## orthorhombic MnAl2 [Cmcm], Pb dopant on an Al site (next to 6 Al and 6 Mn), 1-in-24 replacement
r2SCAN results
remark: not the ground state
substitution energy: 2.4 eV

## delafossite CuInO2, Ti dopant on a Cu site, 1-in-7 replacement
AM05 results
remark: doubtful: it includes the strain energy of another functional's geometry
substitution energy: -0.8 eV

## L12 TiRh3, In dopant on a Ti site, 1-in-8 replacement
HSE06 results
substitution energy: 2.0 eV

## hexagonal CrNiP [P-62m], As dopant on a P site (9-fold site), 1-in-9 replacement
HSE06 results
remark: doubtful: it includes the strain energy of another functional's geometry
substitution energy: 0.7 eV

## orthorhombic MgLa2Ir4Si3 [C222], Ru dopant on an Ir site (site 2 of 3), 1-in-12 replacement
HSE06 results
remark: doubtful: it includes the strain energy of another functional's geometry
substitution energy: 0.3 eV

## orthorhombic SrHfO3 [Cmcm], Re dopant on a Sr site (8-fold site), 1-in-8 replacement
MACE-MPA-0+D3(BJ) (machine-learned potential) results
remark: doubtful: the cell's symmetry or starting geometry may have kept it from a lower structure
substitution energy: 9.1 eV

## orthorhombic FeAl6 [Cmcm], Zr dopant on an Al site (site 2 of 3), 1-in-24 replacement
vdW-DF-C09 results
remark: doubtful: it includes the strain energy of another functional's geometry
substitution energy: -0.4 eV

## β1-Cu3Al [Fm-3m], Sc substituting for Al, 1 in 8
PBEsol results
substitution energy: 0.4 eV

## hexagonal CaInGe [P63/mmc], Ba dopant on a Ca site (next to 6 Ge), 1-in-12 replacement
PET-MAD-S 1.6 (machine-learned potential) results
substitution energy: -0.3 eV

## orthorhombic GaBP2 [Pmc21], Hg dopant on a Ga site, 1-in-8 replacement
HSE06 results
substitution energy: 2.0 eV

## Ta2Nb4CN5 [Pmm2], W substituting for Ta (next to 6 N), 1 in 8
r2SCAN results
substitution energy: 1.4 eV

## monoclinic Zr2NiGe2 [C2/m], Fe dopant on a Ni site, 1-in-6 replacement
optB86b-vdW results
remark: doubtful: it includes the strain energy of another functional's geometry
substitution energy: 0.6 eV